Simulation summary

Compound	Space group	System	Functional	Result
2H-WSe2	-	hydrogen interstitial (H_i)	HSE06 hybrid DFT	no-phonon line energy for hole trapping by the defect in charge state 0 1.15 eV; Franck–Condon relaxation energy on hole trapping by the 0 charge state 0.41 eV; average phonon energy for hole capture in charge state 0 33 meV; lower bound on the HR factor for hole capture at charge 0 12.4; classical hole capture barrier (q = 0) 0.33 eV; peak emission energy E_em for hole capture at charge 0 (if radiative) 0.74 eV
(20-1)-oriented YAlSe3 surface	Pm, No. 6	terminated by AlSe (out of AlSe2), with Se beneath, from the bulk band edges	HSE06 hybrid DFT	CBM depth below vacuum 4.25 eV
(0001)-oriented Y3Mg3RhCuZn surface	P-6, No. 174	Mg3RhZn-terminated, with Y3Cu beneath	r2SCAN meta-GGA	work function 3.57 eV
Sr2Bi2O5	P21/m, No. 11	tin on the bismuth site (SnBi), 2e (0.62, 0.25, 0.04)	HSE06 hybrid DFT	(+/-) defect level above the top of the valence band 2.03 eV; (+/-) defect level below the bottom of the conduction band 1.18 eV